DFT results

monoclinic TeSeO4 in No. 4 was studied in r²SCAN+rVV10, where its density ρ equals 5.17 g cm⁻³, its decomposition energy ΔE_d (compound minus competing phases) equals 18 meV per atom and its cohesive energy (E_coh) equals 3.70 eV atom⁻¹. When TeSeO4 (Cc) is measured, the density is 4.927 g/cm³ (X-ray diffraction).